Simulation summary

Compound & Functional & Result \\
\hline
Pt(100) on a CuInO₂(112̄0) substrate & r²SCAN+rVV10 & shortest distance across 2.11 Å; interface dipole 1.52 eV \\
AuSn(101̄0) on a CaIn₂P₂(0001) substrate & r²SCAN+rVV10 & shortest distance across 2.74 Å; interface dipole -0.270 eV \\
P4/mmm CoPt(100) on Pnnm PtO2(100) & r²SCAN+rVV10 & shortest distance across 1.81 Å; interface dipole -2.56 eV \\
FePt(101) on a Si₂N₂O(110) substrate & r²SCAN+rVV10 & shortest distance across 1.95 Å; interface dipole -0.478 eV \\
Im-3m K(110) on I41/amd HfSiO4(100) & r²SCAN+rVV10 & shortest distance across 2.55 Å; interface dipole -1.11 eV \\
MnIr(112) on a Ca₃WO₆(010) substrate & r²SCAN+rVV10 & shortest distance across 1.82 Å; interface dipole 0.350 eV \\
Ag(100) on a BiSe₂(100) substrate & r²SCAN+rVV10 & shortest distance across 2.67 Å \\
P4/mmm FePd(001) on R-3m Ba3P2O8(01-15) & r²SCAN+rVV10 & shortest distance across 2.06 Å; interface dipole 1.93 eV \\
Pt(111) on a BaTiF₆(112̄0) substrate & r²SCAN+rVV10 & shortest distance across 2.56 Å; interface dipole 0.374 eV \\
MgPd(110) on a Gd₂Sn₂O₇(110) substrate & r²SCAN+rVV10 & shortest distance across 1.97 Å; interface dipole 0.807 eV \\
SrTe(100) on a Si(111) substrate, fit 3 & r²SCAN+rVV10 & shortest distance across 2.72 Å \\
Nb₂₁S₈(100) on an Al₄C₃(0001) substrate & r²SCAN+rVV10 & shortest distance across 2.22 Å; interface dipole 0.647 eV \\
Cr₂AlC(0001) on a ThOS(001) substrate & r²SCAN+rVV10 & shortest distance across 2.23 Å; interface dipole -0.00409 eV \\
Fm-3m Cu(111) on Cmcm BaPdS2(010) & r²SCAN+rVV10 & shortest distance across 2.33 Å; interface dipole 1.89 eV \\
XeF₂(101) on a Ge(100) substrate & r²SCAN+rVV10 & shortest distance across 1.78 Å; interface dipole 0.364 eV \\
P6/mmm ThNi2(10-10) on F-43m BeTe(110) & r²SCAN+rVV10 & shortest distance across 2.19 Å; interface dipole 0.460 eV \\